When ScInSi2O7 [Imma, #74] ((001) plane strained biaxially by -3%, remaining dimensions unchanged) is calculated with r²SCAN, the strain energy is 37.91 meV per atom and the ⟨σ_∥⟩ (tension positive) is -22.43 GPa.

When ordered Hg0.25Zn0.75Se0.75Te0.25 [Imm2, #44] is calculated with PET-OMAD-S (machine-learned potential), the enthalpy of formation is -0.5 eV atom⁻¹.

When InCuGa2Te4 [I-42m, #121] is calculated with GGA-PBEsol, the atomic volume is 31 Å³ per atom.

When CoNi2In [I-4m2, #119] is calculated with rMS-RPBEl, the average DOS within approximately ±0.2 eV of the Fermi level is 1.315 states/eV per atom, the mean carrier speed at the Fermi energy is 1.769 10⁵ m/s, the spin polarization P close to the Fermi level is -73.72 % and the largest atomic spin magnetic moment is 1.641 Bohr magnetons.

We ran BEEF-vdW on ordered Hf2.5Zr0.5S [C2, #5] and found that its average DOS within approximately ±0.2 eV of the Fermi level is 0.666 states/eV per atom.

When Fe2NiPtGe8 [Immm, #71] is calculated with r²SCAN, the average DOS within approximately ±0.4 eV of the Fermi level is 0.229 states/eV per atom, the spin polarization P close to the Fermi level is 33.02 % and the largest atomic spin magnetic moment is 1.263 Bohr magnetons.

When Li2TlICl2 [I-42m, #121] is calculated with DD-PBE0, the theoretical lowest direct band-gap energy E_dir is 4.995 eV.

We ran LAK on K2SrPbSn2O7 [P3] and found that its conduction-band effective mass is 0.70 m₀.